{"compound": "InGaZnO₄ in a low-density amorphous state at 4.75 g/cm³", "system": "O atom (bonded to 2 In and 1 Ga; 2.58 Å from the defect) at interstitial H (charge -1; as a hydroxyl; nearest metals Ga at 2.3 Å, In at 2.6 Å, Zn at 3.0 Å, Ga at 3.1 Å and In at 3.1 Å)", "method": "LAK on r²SCAN geometries", "remark": "such values missed their lab check; a learned potential made the glass; metals trap two of the electrons, and in HSE06 such forms are almost never as stable as charge +1", "¹⁷O NMR quadrupolar coupling parameter C_Q [MHz]": 4.84}